DFT results

Σ17 (410)[001] symmetric tilt grain boundary in fcc Cu, 0 K tensile test along the boundary normal without Poisson contraction, 54-site bicrystal, smallest width 3.6 Å, boundary separation 12 Å, cutoff energy 450 eV, strain referenced to the pristine bicrystal length, tensile positive by r²SCAN (remark: not fully relaxed) => σ$_{nn}$(ε = 13.5%) 10.3 GPa, σ$_{nn}$(ε = 15%) 10.1 GPa
Σ3 (112)[1$\bar{1}$0] symmetric tilt grain boundary in CsCl-type NiAl, 0 K tensile test along the boundary normal without Poisson contraction, 44-site bicrystal, smallest width 4.0 Å, boundary separation 13 Å, cutoff energy 450 eV, strain referenced to the pristine bicrystal length, tensile positive by RPBE => σ$_{nn}$(ε = 15.75%) 18.9 GPa